{"formula": "SiH2CH3/CoSi2(110) with mixed Co/Si termination", "xc": "rev-vdW-DF2", "remark": "this method missed its lab check", "formation energy taking CH4(g), SiH4(g) and H2(g) as reference states [eV]": -0.89}
{"formula": "H2S adsorbed on fluorinated bixbyite In2O3(111), with 3.4 bridging F per nm²", "case": "coverage 0.56 per nm², intact", "xc": "r2SCAN+rVV10", "remark": "at best metastable, as a reacted form is lower in r2SCAN+rVV10", "deformation energy of the substrate [eV]": 0.16, "ΔE_def of the adsorbate [eV]": 0.02, "interaction energy of adsorbate and substrate frozen in their adsorbed geometries [eV]": -1.06, "E_ads,nl (nonlocal dispersion part of the adsorption energy) [eV]": -0.18, "adsorption ΔZPE [eV]": 0.07, "maximum harmonic frequency of the adsorbate [cm-1]": 2675}
{"formula": "amorphous InGaZnO4", "case": "O atom (bonded to 2 In and 1 Zn at 1.96 to 2.08 Å), defect-free, quenched sample 3", "xc": "DFT-r2SCAN", "remark": "such values missed their lab check; a learned potential made the glass", "nuclear quadrupole coupling constant C_Q of ¹⁷O [MHz]": 5.59, "asymmetry parameter of the nuclear quadrupole interaction": 0.06}
{"formula": "a-GaZnO (Ga:Zn = 2:1)", "case": "Ga atom (with a share of the trapped electrons; neighbours O at 1.85, 1.87 and 1.98 Å; nearest metal Ga at 2.60 Å; 1.66 Å from the defect) at an O vacancy (charge 0; the missing O was bonded to 2 Ga and 1 Zn; nearest metals Ga at 1.5 Å, Ga at 1.7 Å, Zn at 2.2 Å, Ga at 3.2 Å and Ga at 3.3 Å)", "xc": "r2SCAN ΔSCF", "remark": "not checked against measurements; a learned potential made the glass", "Ga 2p chemical shift in binding energy, referenced to the average of all Ga sites in the defect-free film [eV]": -0.40}
{"formula": "RuOF2/Ru(0001)", "xc": "r2SCAN+rVV10//rev-vdW-DF2", "remark": "the same calculation in rev-vdW-DF2 missed its lab check; may be bound too weakly, as this method favours another spin; some starts fell apart, so it may be short-lived", "energy of adsorption (negative = exothermic) [eV]": -4.64, "formation energy relative to Ru(s), HF(g), H2O(g) and H2(g) [eV]": -0.04}
{"formula": "gas-phase dissociative ionization e⁻ + Sn(hmds)2 → Sn(hmds) + hmds⁺ (rearranged) + 2 e⁻", "case": "hmds: bis(trimethylsilyl)amido", "xc": "ωB97M-V//ωB97X-D3(BJ)", "remark": "not checked against measurements", "thermodynamic energy threshold E_thr at 0 K [eV]": 8.96}
{"formula": "amorphous In-Ga-Zn oxide (In:Ga:Zn = 2:1:1)", "case": "Ga atom (bonded to 5 O; 3.83 Å from the defect) at an O vacancy holding two H (charge 0; as two H on metals; the missing O was bonded to 1 In, 1 Ga and 2 Zn; nearest metals In at 1.9 Å, Ga at 2.0 Å, Zn at 2.1 Å, Zn at 2.2 Å and Zn at 3.6 Å)", "xc": "HSE06 on r2SCAN geometries", "remark": "such values missed their lab check; a learned potential made the glass", "⁷¹Ga QCC (C_Q) [MHz]": -15.0}
{"formula": "gaseous MnOBr2⁻", "case": "quintet, anion of: dibromooxomanganese", "xc": "ωB97X-D3(BJ)", "r(Mn-O) [Å]": 1.773, "distance between the central Mn atom and a coordinating Br atom [Å]": 2.437, "θ_Br-Mn-Br [degrees]": 113, "minimum bond angle θ(Br–Mn–O) [degrees]": 123, "∠(Br–Mn–O)_max [degrees]": 124}
{"formula": "bare W(110) versus AlN(0001), with NH2 on three in four of the top Al atoms and NH3 on the rest", "case": "initial uptake of tetrakis(dimethylamido)hafnium after the inhibitor aniline (100 Pa; a layer with a one-molecule gap in each cell wherever it stays), precursor supplied at 10 Pa", "xc": "transition-state theory on r2SCAN+rVV10 (no better than guessing on published processes)", "remark": "this method missed its lab check on sticking probabilities; first steps on ideal surfaces, not a film's selectivity; this approach missed its lab check on selectivity; uptake on W(110) may be too high", "log10[uptake rate on W(110) / uptake rate on AlN] at 150 °C": 8.2, "log10[uptake rate on W(110) / uptake rate on AlN] at 250 °C": 8.2, "log10[uptake rate on W(110) / uptake rate on AlN] at 350 °C": 8.2}
{"formula": "aqueous-phase H2O2 oxidation of the Ge-H bond in the GeH(GeH3)F-H cluster model of Ge", "case": "3 more waters included explicitly, 1 mol dm⁻³ etchant, oxidation proceeds stepwise", "xc": "ωB97M-V/C-PCM//B3LYP-D4", "remark": "this method missed its lab check; probably too high, as this functional overestimates saddles with a long O-O bond; ωB97M-V's barriers for Ge and SiGe are far above those from measured etch rates", "free energy of activation ΔG_act (25 °C, max. rise from reactants or any prior minimum) [kJ mol⁻¹]": 153.7, "log10 of the per-bond transition state theory rate in s⁻¹ at 25 °C in 1 M etchant": -14.1}
{"formula": "the reaction Rh(CH2CHCCH2)* → Rh* + CH2CHCCH2* on Rh(111)", "xc": "RPBE//rev-vdW-DF2", "remark": "the saddle has no imaginary mode on a rigid slab", "activation energy (E_a) relative to the adsorbed reactant state [eV]": 0.33}
{"formula": "Si0.5Ge0.5(100)-(2×1), each dimer atom carrying one H, after 4.9 HCl per nm² have adsorbed", "case": "cell area 1.23 nm²", "xc": "r2SCAN+rVV10", "remark": "a rebuilt layer, which a real surface needn't reach; from a provisional projection; one random arrangement of the alloy", "mean pre-modification ICOHP of the unbroken back bonds to Ge for a lifted surface Si atom that binds 3 added Cl [eV]": -4.98, "bond-averaged ICOHP after modification between a lifted surface Si bound to 3 added Cl and the Ge neighbours to which it is still back-bonded [eV]": -5.52}